Compound; Space group; System; Theory; Result
C₂HfZr; R3̄m, No. 166; F_C, substitution level 1/14; SevenNet-0 (machine-learned potential); energy of substitution -3.3 eV
Mg4SnSiO8; F-43m; neutral O interstitial, 28-atom cell; GGA-PBE; largest atomic shift in the host crystal 0.716 angstrom
IrO2; P42/mnm; Fe substituting for Ir, 1 in 8; GGA-PBEsol; "density of states within about 0.4 eV of the Fermi energy 0.513 states/eV per atom; spin polarization ratio near the Fermi energy -3.09 %; net spin magnetization integrated over the cell 1.09 Bohr magnetons; maximum local spin moment 1.050 Bohr magnetons"
CdMgCl4; C2/m; sheet, 2 layers; PBE0; VBM depth below vacuum 9.2 eV
AgCuTi₂; P4mm, No. 99; -; PET-OMAD-S (machine-learned potential); mean atomic volume 15 Å^3/atom
Ge₇SiSn₄; P3m1, No. 156; neutral Sn_Ge (site 1 of 7), relative to the pure elements, supercell of 36 atoms; MACE-MPA-0 (machine-learned potential); defect formation energy 0.3 eV
EuO; -; (110) surface slab, about 9 Å thick, with yttrium in place of the outermost europium; GGA-PBEsol; E_vac − EF 3.3 eV
AuPt; R3̄m, No. 166; -; r2SCAN meta-GGA; density of states within about 0.4 eV of the Fermi energy 0.623 states/eV per atom
PtAu3; C2/m; -; GGA-PBEsol; mean atomic volume 16 Å^3/atom
BiSbI6; P312; sheet, 2 layers; r²SCAN+D3(BJ); conduction band minimum below the vacuum level 3.9 eV
In₃SSe₂; Cm, No. 8; free-standing 2D crystal, 2L; PBE+D3; VBM depth below vacuum 5.7 eV
NW(101̄0); P6₃mc, No. 186; t_film = 5.1 Å; DFT-LDA; surface energy σ 1.7 J/m²